compound & symmetry & system & functional & remark & result \\
\hline
tetragonal Sr2ZrTiO6 & No. 87 & (100)-oriented surface, 11.2 Å thin film & r2SCAN meta-GGA & - & IP 6.35 eV \\
rhombohedral Ni3Sn2S2 & No. 166 & - & DFT (PBE) & doubtful & DOS within ~0.4 eV of E_F 0.484 states/eV per atom \\